{"formula": "Ca6Au5", "sg": "Immm", "case": "neutral Au vacancy, site 4i at 0 0 0.17, Au-rich", "xc": "DFT (r2SCAN)", "E_f [eV]": 1.48}
{"formula": "Pd2Sn", "sg": "Pnma", "case": "neutral Pd vacancy, site 4c at 0.17 0.25 0.56, Pd-rich", "xc": "DFT (r2SCAN)", "E_f [eV]": 0.89}
{"formula": "La4Pt2Ag5", "sg": "P2/m", "case": "neutral Pt vacancy, Pt-rich", "xc": "DFT (r2SCAN)", "E_f [eV]": 2.37}
{"formula": "triclinic hafnium titanium oxide HfTiO4", "sg": "P1", "case": "V_Ti⁰, site 1a at 0.0 0.38 0.24, Ti-rich", "xc": "DFT (r2SCAN)", "E_f [eV]": 14.31}
{"formula": "BaS6", "sg": "Pbca", "case": "neutral Ba vacancy, Ba-rich", "xc": "r²SCAN+rVV10", "E_f [eV]": 6.34}
{"formula": "GeAsTe3", "sg": "P-31m", "case": "neutral Te vacancy, Te-rich", "xc": "r²SCAN+rVV10", "E_f [eV]": 0.75}
{"formula": "orthorhombic intermetallic TaIr", "sg": "Pmma", "case": "V_Ta⁰, site 2e at 0.25 0 0.05, Ta-rich", "xc": "DFT (r2SCAN)", "E_f [eV]": 2.38}
{"formula": "orthorhombic intermetallic BaAg5In", "sg": "Pnma", "case": "V_Ba⁰, Ba-rich", "xc": "DFT (r2SCAN)", "E_f [eV]": 2.67}